Simulation summary

osmium monosilicide (space group Pm3̄m) by PBEsol + non-self-consistent spin-orbit coupling on rescaled r2SCAN geometries (remark: not checked against measurements) => bulk ballistic G/A along [110] (T = 300 K) 0.342 ×10¹⁵ S/m²
α-cristobalite SiO₂(101) with a single-silanol density of 4.9 nm⁻², band of the O-H stretch of weakly hydrogen-bonded OH bonded to Si (the lower in wavenumber of 2 such; 3 modes per cell) at the reacting site before the step O-H* + Si(nPr)(OMe)3 → O-Si(nPr)(OMe)2* + MeOH, 1.6 nm² cell by DFT (PBEsol) (remark: not checked against measurements) => infrared intensity I_⊥ (per cell, field perpendicular to the surface plane) 44 km/mol
BAs:Be (F-43m, [Be] = 1.1×10²¹ cm⁻³, 3.12% of the B sublattice), periodic array of neutral dopants, at the undoped r2SCAN lattice, no spin-orbit coupling by r2SCAN meta-GGA (remark: not checked against measurements) => Fermi level position below the valence band maximum of the undoped host at the same hole concentration with a jellium background 0.390 eV
AlN(0001), with three F for every four top Al atoms, surface F atom (bonded to Al; 0.1 Å below the adsorbate-free surface's top heavy atom; F-Al 1.66 Å; one of 4 alike) beside intact adsorbed aniline, coverage 1.00 per nm² by PBEsol ΔSCF on r2SCAN+rVV10 geometries (remark: its lab check passed, but had no case like this; the slab has an unscreened polarization field; the slab's own field lowers the top's lines by roughly 0.55 eV against the substrate's; a bond of the surface opens) => BE(F 1s) relative to E_vac of the surface prior to adsorption (single-line experimental calibration) 690.30 eV
alpha-Al2O3 (space group R-3c), Ge on Al's site next to Zr on Al's site, charge -2, atom: Ge with 3 O at 2.03 to 2.04 Å and 1 Al at 2.48 Å, part of the defect by r2SCAN meta-GGA => ground-state Bader charge of Ge 0.28 e
4H-carborundum, Fe-for-Si substitution, on the hexagonal site of Si, net spin 4 μB at charge 0 and 5 μB at charge -1 by DD-r2SCAN + one-dimensional multiphonon theory with HSE06 coupling (remark: from an extrapolated curve; other routes probably dominate; such values missed their lab check badly, and real capture can be far faster) => hole trapping cross-section at room temperature, direct multiphonon mechanism, trap charge -1 before capture 3.2e-16 cm²
threefold-coordinated Si atom bonded to two Si and one O, close to the HfSiO₄/Si(001) interface, 0.7 Å into the Si from interface 1, the upper (001) face of Si against HfSiO4, total charge 0, reaction: among the atoms of Si• + HCl, a step that breaks O-Hf and O-H and forms Si-H and Si-Cl by HISS (remark: one path at one site in one model; a more direct path may be much lower; not checked against measurements) => apparent activation energy relative to the separated neutral dangling bond and gas-phase HCl 1.40 eV
a-InGaZnO₄ surface at a coverage of 6.9 OH/nm², band of the O-H stretch of OH bonded to Ga (one mode per cell) at the reacting site after the step O-SiH2(NHtBu)* + H2O → O-SiH2(OH)* + tBuNH2 (earlier: SiH2(NHtBu)2 binds at O-H and loses NHtBu as tBuNH2), 1.2 nm² cell by rev-vdW-DF2 (remark: one small patch, and a learned potential made the glass; the product may have lower forms) => mean bond length ⟨r⟩ of the stretching bonds 0.974 Å
unsupported 6-cation-layer (001) slab cleaved from ferroelectric o-ZrO₂ (Pca21), polar axis c, 1×2 cell, with 2 × (OH⁻ added on the positive face and H⁺ added on the negative face), doped with 1 La for Zr and 1 interstitial H per 53 Å² cell, dopants in the outermost cation layer at the polarization's positive face by r2SCAN on r2SCAN+rVV10 geometries (remark: not checked against measurements) => dissolution energy of hexagonal La₂O₃ together with H₂O (displaced host cations form monoclinic ZrO₂) -1.721 eV per La
cubic scandium(III) oxide (space group Ia3̄), Al-Zr pair (Al_Sc–Zr_Sc), charge -1, on the Sc site with 6 O at 2.12 Å and the Sc site with 6 O at 2.08 to 2.16 Å, atom: Zr with 6 O at 2.06 to 2.35 Å, part of the defect by HSE06 ΔSCF on r2SCAN geometries (remark: such values missed their lab check, which had only other elements) => Zr 3d core-level shift with respect to Zr_Sc in the +1 charge state -2.28 eV
interstitial H in amorphous In-Ga oxide (In:Ga = 2:1), 180-atom sample no. 5, Fermi level at the conduction band minimum, against ½H2 by HSE06 (relaxed in HSE06) (remark: a learned potential made the glass; the activation energy is too high, to judge by measurements) => ΔE_f(min) + ΔE_m(long-range) for charge state +1 0.11 eV
the reaction CH3CH(CH3)OH* → CH3C(CH3)OH* + H* on Rh(111) precovered with 6.0 Cl per nm², 1.01 nm² cell by rev-vdW-DF2 (remark: the barrier may be too high, as the path starts above the reactants' lowest state; the barrier may be too low, as DFT didn't follow the whole path) => d_TS(C-H), breaking bond 1.68 Å, absolute value of the transition-state imaginary frequency, frozen slab 682 cm⁻¹, Q_ads^TS (Bader, net) 0.28 e, ZPE(TS) − ZPE(reactant state) -0.20 eV
indium monophosphide (space group F4̄3m), copper on the indium site at the undissociated screw dislocation, Burgers vector 1/2⟨110⟩, line along ⟨110⟩, core structure: glide set, reconstructed with a double period, one defect per 16.7 Å of line by r2SCAN meta-GGA (remark: this method missed its lab check in Si) => binding energy to the dislocation (positive = attractive) for a mid-gap Fermi level, charge state 0 at the core and -2 in the bulk 1.30 eV, dislocation binding energy of the defect with charge 0, positive if attractive 1.62 eV, dislocation binding energy of the defect with charge -2, positive if attractive 0.23 eV
monoclinic hafnium dioxide, La-Zr pair (La_Hf–Zr_Hf), net spin 2 μB at charge +1 and 1 μB at charge 0 by HISS (remark: the host also self-traps holes; from an extrapolated curve; such barriers missed their lab check, and real ones can be far lower) => classical hole-capture energy barrier from the crossing of the configuration-coordinate curves, initial charge 0 0.07 eV, nonradiative hole capture barrier in the Marcus approximation, charge state 0 before capture 0.08 eV
reaction Ir(cod)(Cp)* + O* → Ir(Cp)* + cyclo[CH(O)CH2CH2CHCHCH2CH2CH]* on Ir(100), cod: 1,5-cyclooctadiene by RPBE//rev-vdW-DF2 (remark: the path may rise further; only an estimate, as no saddle converged) => reaction barrier referenced to the separately adsorbed reactants 2.40 eV
amorphous In-Ga mixed oxide with a molar In-to-Ga ratio of 1:5, Ga atom (bonded to 4 O; 3.84 Å from the defect) at an O vacancy (charge 0; the missing O was bonded to 3 Ga; nearest metals Ga at 1.5 Å, Ga at 1.5 Å, Ga at 3.4 Å, Ga at 3.7 Å and Ga at 3.7 Å) by r2SCAN meta-GGA (remark: such values missed their lab check; a learned potential made the glass; includes a lasting rearrangement of the glass) => C_Q (e²qQ/h) of ⁷¹Ga 21.0 MHz, asymmetry parameter η of the electric field gradient tensor 0.29
Si(100)-(2×1):H,NH₂ with one of each on every dimer and all NH₂ along the same edge of the row, surface Si atom (bonded to N and 2 Si, and to F of the adsorbate; 1.6 Å below the adsorbate-free surface's top heavy atom) beside reacted XeF2 (split into Xe (with no bond to the surface) and 2 × F (on Si)), coverage 0.85 per nm² by r2SCAN on r2SCAN+rVV10 geometries (remark: other products may be lower) => Bader charge on Si in the ground state 1.52 e, final-state Bader charge of Si, including the core-hole charge 0.79 e
gaseous HfCp(OH), name: (cyclopentadienyl)(hydroxo)hafnium by G0W0@ωB97X-D3(BJ)//ωB97X-D3(BJ) (remark: not checked against measurements; spin-contaminated) => E_B of occupied level 7 (numbered from the HOMO, degenerate levels grouped) 16.5 eV, E_B of occupied level 8 (numbered from the HOMO, degenerate levels grouped) 17.7 eV, E_B of occupied level 9 (numbered from the HOMO, degenerate levels grouped) 18.1 eV, E_B of occupied level 10 (numbered from the HOMO, degenerate levels grouped) 22.7 eV, E_B of occupied level 11 (numbered from the HOMO, degenerate levels grouped) 27.1 eV, E_B of occupied level 12 (numbered from the HOMO, degenerate levels grouped) 29.6 eV
nickel monoaluminide (space group Pm3̄m), Ca-for-Al substitution, rich limits set by the pure elements or spontaneous vacancies, ignoring other compounds by r2SCAN meta-GGA (remark: not checked against measurements) => dissolution energy of Ca from bulk Ca (Ni-rich) 1.61 eV, dissolution energy of Ca from bulk Ca (Al-rich) 2.66 eV
amorphous In-Ga mixed oxide with a molar In-to-Ga ratio of 1:2, Ga atom (bonded to 5 O at 1.90 to 2.01 Å), defect-free, quenched sample 4 by HSE06 on r2SCAN geometries (remark: such values missed their lab check; a learned potential made the glass) => C_Q (e²qQ/h) of ⁷¹Ga 19.4 MHz
elemental tantalum (space group Im3̄m), randomly distributed substitutional Re on Ta sites, 3.0 per 100 lattice sites by DFT (PBEsol) => ρ_calc 17.3 g/cc, volume change relative to the perfect crystal with the same number of lattice sites (uncertainty at least 0.5 percentage points) -0.6 %
reaction Co(acac)2* → Co(acac)* + acac* on Co/Si-terminated CoSi(100) precovered with 10.2 H per nm², 1.56 nm² cell, acac: acetylacetonate by rev-vdW-DF2 (remark: DFT didn't follow the whole path) => d_TS(Co-O), breaking bond 2.38 Å, absolute value of the transition-state imaginary frequency, frozen slab 148 cm⁻¹, Q_ads^TS (Bader, net) -0.82 e, ZPE(TS) − ZPE(reactant state) -0.10 eV
clean (001)-oriented C54 TiSi₂ surface, surface Ti atom (bonded to H and 8 Si, and to B of the adsorbate; level with the adsorbate-free surface's top heavy atom) beside intact adsorbed BH3, coverage 0.64 per nm² by r2SCAN ΔSCF on r2SCAN+rVV10 geometries (remark: its lab check passed, but had no case like this; the thin slab distorts; the surface is metastable, as it has a lower form; a bond of the surface opens) => Ti 2p3/2 core-level shift with respect to the substrate line 0.62 eV, initial-state term of ΔE_B(Ti 2p3/2) relative to the substrate line 0.96 eV, final-state relaxation term in BE(Ti 2p3/2) − BE(substrate Ti 2p3/2) -0.34 eV
O vacancy close to the o-Hf₀.₅Zr₀.₅O₂(100)/a-Al₂O₃ heterointerface, 0.0 Å into the amorphous Al2O3 from interface 1, total charge +2, reaction: H in the O vacancy + H on a nearby anion → the vacancy + H2 by HSE06 + transition-state theory with a kT/h prefactor (remark: one path at one site in one model; not checked against measurements) => log10(k_forward [s⁻¹]), ZPE included, at 125 °C 0.0, log10(k_forward [s⁻¹]), ZPE included, at 400 °C 5.5